Crystal, Symmetry, Case, Method, Remark, Result
Na2Mg2CTe, #25, -, PBEsol, doubtful, density of states within about 0.2 eV of the Fermi level 0.052 states/eV per atom
SnSiGe2, #160, -1.6% uniaxial strain along [0001], revTPSS, -, "density of states within about 0.2 eV of the Fermi level 0.046 states/eV per atom; energy relative to the unstrained cell 2.408 meV/atom; uniaxial stress, positive in tension -1.947 GPa"
hafnium mononitride, #216, -, r2SCAN, -, density of states within about 0.2 eV of the Fermi level 0.292 states/eV per atom
HfTaSi, #46, -, PBE, -, density of states within about 0.2 eV of the Fermi level 0.533 states/eV per atom
PbSiGe2, #115, -, PBEsol, -, density of states within about 0.2 eV of the Fermi level 0.100 states/eV per atom; shear modulus (Hill average) 28.99 GPa; Young's modulus (Hill average) 74.20 GPa; elastic constant C11 97.91 GPa; elastic constant C12 30.82 GPa; elastic constant C13 40.83 GPa
Hf3Ti3C4, #156, -, LDA, -, density of states within about 0.2 eV of the Fermi level 0.408 states/eV per atom
GeSi4C4Sn, #156, +2% biaxial strain in the (10-10) plane, r2SCAN, -, "density of states within about 0.2 eV of the Fermi level 0.111 states/eV per atom; mean in-plane stress, positive in tension 6.744 GPa"
YRu2P2, #139, +2% uniaxial strain along [001], PBEsol, -, "density of states within about 0.2 eV of the Fermi level 0.374 states/eV per atom; energy relative to the unstrained cell 3.890 meV/atom; uniaxial stress, positive in tension 4.098 GPa"